Computed values

With PBE, we obtain for triclinic ordered ZnSn<sub>0.25</sub>Ge<sub>0.25</sub>Si<sub>0.5</sub>N<sub>2</sub> [P1] (remark: doubtful) a hole conductivity effective mass (directional harmonic mean) of 1.035 m0.
Calculations on rhombohedral ordered In<sub>0.5</sub>Ga<sub>0.5</sub>AlS<sub>3</sub> [R3] with PBE yield a hole conductivity effective mass (directional harmonic mean) of 0.664 m0 and an energy of mixing ΔE<sub>mix</sub> (reference states: GaAlS<sub>3</sub> and InAlS<sub>3</sub>, both in space group R3c) of 3.846 meV/atom.
With PBE, we obtain for YInSiGeO7 [P1] (remark: doubtful) a hole conductivity effective mass (directional harmonic mean) of 2.071 m0.
Calculations on CdMg2ZnSe4 [P-42m] with WC yield a hole conductivity effective mass (directional harmonic mean) of 0.345 m0, a Voigt–Reuss–Hill shear modulus of 16.11 GPa, an E<sub>Hill</sub> of 43.68 GPa, an ω<sub>max</sub>(Γ) of the simulation cell of 300.8 cm⁻¹, a Poisson's ratio (Voigt–Reuss–Hill average) of 0.355 and a polycrystalline longitudinal elastic wave velocity v<sub>l</sub> of 4.096 km s⁻¹.